At the ωB97M-V//ωB97X-D3(BJ) level, the gas-phase ligand-exchange reaction Ta(CH<sub>3</sub>)<sub>3</sub>Cl<sub>2</sub> + SiCl(CH<sub>3</sub>)<sub>3</sub> → Ta(CH<sub>3</sub>)<sub>2</sub>Cl<sub>3</sub> + Si(CH<sub>3</sub>)<sub>4</sub> shows a ratio of the Eckart tunneling-corrected to the uncorrected rate constant for the highest TS at 100 °C of 1, a ratio of the Eckart tunneling-corrected to the uncorrected rate constant for the highest TS at 200 °C of 1, a ratio of the Eckart tunneling-corrected to the uncorrected rate constant for the highest TS at 300 °C of 1 and a ratio of the Eckart tunneling-corrected to the uncorrected rate constant for the highest TS at 400 °C of 1. At the ωB97M-V//ωB97X-D3(BJ) (ωB97X-V for some structures) level, the gas-phase addition of Si<sub>2</sub>H<sub>6</sub> to MoOCl<sub>3</sub> to form Mo(SiH<sub>3</sub>O)(SiH<sub>3</sub>)Cl<sub>3</sub> shows a ratio of the Eckart tunneling-corrected to the uncorrected rate constant for the highest TS at 100 °C of 1.1, a ratio of the Eckart tunneling-corrected to the uncorrected rate constant for the highest TS at 200 °C of 1, a ratio of the Eckart tunneling-corrected to the uncorrected rate constant for the highest TS at 300 °C of 1 and a ratio of the Eckart tunneling-corrected to the uncorrected rate constant for the highest TS at 400 °C of 1. According to ωB97M-V//ωB97X-D3(BJ), TaH<sub>2</sub>I<sub>3</sub> + H<sub>2</sub> → TaH<sub>3</sub>I<sub>2</sub> + HI (gas-phase protonolysis) has a ratio of the Eckart tunneling-corrected to the uncorrected rate constant for the highest TS at 100 °C of 1.1, a ratio of the Eckart tunneling-corrected to the uncorrected rate constant for the highest TS at 200 °C of 1, a ratio of the Eckart tunneling-corrected to the uncorrected rate constant for the highest TS at 300 °C of 1 and a ratio of the Eckart tunneling-corrected to the uncorrected rate constant for the highest TS at 400 °C of 1. At the ωB97M-V//ωB97X-D3(BJ) level, the vapor-phase ligand metathesis of TiI4 with Ga(CH3)3 giving Ti(CH3)I3 and Ga(CH3)2I shows a ratio of the Eckart tunneling-corrected to the uncorrected rate constant for the highest TS at 100 °C of 1, a ratio of the Eckart tunneling-corrected to the uncorrected rate constant for the highest TS at 200 °C of 1, a ratio of the Eckart tunneling-corrected to the uncorrected rate constant for the highest TS at 300 °C of 1 and a ratio of the Eckart tunneling-corrected to the uncorrected rate constant for the highest TS at 400 °C of 1.